Task: estimate the r²SCAN result for tetragonal ordered Hf0.5Zr0.5O2 (P-4m2, #115).
Answer: compression modulus 195 GPa

Q: What does r²SCAN give for TiCoPo (F-43m)?
A: The maximum local moment m_max is 0.74 μ_B, the spontaneous magnetization is 0.00 T, the magnitude of the spin polarization at the Fermi level is 0.00 % and the energy gain of the FM state over the most stable alternative spin configuration is -8.6 meV per magnetic atom.

Q: What does r²SCAN give for monoclinic CoNiP4 (C2/m, #12) (NM calculation)?
A: The density is 5.00 g/cm³, the crystal binding energy relative to isolated atoms is 4.29 eV/atom and the N(EF) is 0.175 per eV per atom.

Q: What does r²SCAN give for ScZr3Ru4 (Im-3m)?
A: The cell volume per atom is 17.1 Å³/atom.